Simulation summary

| Compound | Symmetry | Case | Functional | Remark | Isotropic hyperfine coupling constant of ¹⁷⁷Hf [MHz] | ¹⁷⁷Hf anisotropic hyperfine parameter b (A∥ = a + 2b) [MHz] |
|---|---|---|---|---|---|---|
| monoclinic HfO2 | P21/c | Nb on Hf's site next to interstitial H, charge +1, spin 1/2, about C1 symmetry, nucleus: Hf with 7 O at 2.04 to 2.24 Å, 3.52 Å from the atom with the most spin | PBEsol on HSE06 geometries | hardly checked against measurements for such a metal; the isotropic part lacks core polarization | 12.7 | 0.48 |